First-principles data

crystal & space group & case & theory & remark & result \\
\hline
aqueous equilibrium [YF4(H2O)3]⁻ + F⁻ ⇌ [YF5(H2O)]²⁻ + 2 H2O & - & - & ωB97M-V/C-PCM//B3LYP-D4 with no outer waters & the same calculation in ωB97M-V/SMD missed its lab check & base-10 logarithm of the binding constant K at 25 °C 13.2 \\
gaseous Al(hfac) & - & name: (hexafluoroacetylacetonato)aluminium & ωB97M-V//ωB97X-D3(BJ) & - & Al 3s contribution to the orbital from which the electron is removed in vertical ionisation 70 %; Al 3p contribution to the orbital from which the electron is removed in vertical ionisation 16 %; O 2p contribution to the orbital from which the electron is removed in vertical ionisation 6 %; RMS radius of the orbital vacated by vertical ionization 1.6 angstrom \\
amorphous In-Ga-Zn oxide (In:Ga:Zn = 1:3:2) & - & Ga atom (neighbours O at 1.77, 1.80 and 1.88 Å; nearest metal Ga at 2.87 Å; 1.7 Å from the defect) at an O vacancy (charge +1; the missing O was bonded to 3 Ga; nearest metals Ga at 1.7 Å, Ga at 1.9 Å, Ga at 2.2 Å, Ga at 3.4 Å and Ga at 3.5 Å) & LAK on r2SCAN geometries & a learned potential made the glass; this form is never the stable one in HSE06 & site-projected s spin magnetisation (PAW sphere) 0.018 electrons; p-orbital spin population in the atom's PAW sphere 0.045 electrons; d spin density integrated over the atom's PAW sphere 0.015 electrons \\
Al$_{0.25}$Ga$_{0.75}$N/Si$_3$N$_4$ heterostructure formed on the polar surfaces of Al$_{0.25}$Ga$_{0.75}$N & - & Al atom (bonded to 1 H at 1.60 Å and 3 N at 1.91 to 1.92 Å; 0.7 Å into the Al0.25Ga0.75N from the interface at the metal face (0001) of Al0.25Ga0.75N) in a stack & r2SCAN ΔSCF on HSE06 geometries & atoms' shifts narrowly missed their lab check; one small model of the interface; the frozen core made Al's shifts 12% off in test molecules & Al 2p BE shift (reference: mean peak position inside the Al$_{0.25}$Ga$_{0.75}$N) -0.29 eV \\
cleavage of the V(SiH$_3$)Cl$_2$–Cl bond in gas-phase V(SiH$_3$)Cl$_3$ & - & - & PBE0-D3(BJ)//ωB97X-D3(BJ) & not checked against measurements & 0 K bond dissociation energy 3.42 eV \\
gaseous MoEt & - & name: ethylmolybdenum & ωB97X-D3(BJ) & - & ZPE 1.725 eV; lowest harmonic vibrational frequency 159 cm⁻¹; highest ν$_{harm}$ 3107 cm⁻¹ \\
amorphous In-Ga-Zn oxide (In:Ga:Zn = 1:3:6) & - & O atom (bonded to 2 Ga and 2 Zn; 2.96 Å from the defect) at interstitial H (charge -1; as H on metal; nearest metals Zn at 1.7 Å, In at 1.9 Å, Zn at 2.8 Å, Zn at 2.9 Å and Zn at 3.2 Å) & LAK on r2SCAN geometries & such values missed their lab check; a learned potential made the glass; usually not the lowest form at this charge & ¹⁷O quadrupolar coupling constant C_Q 2.64 MHz \\
wurtzite ZnO & P63mc & Sb on Zn's site, charge +1 & r2SCAN & - & off-centre shift of antimony relative to the lattice site 0.24 angstrom \\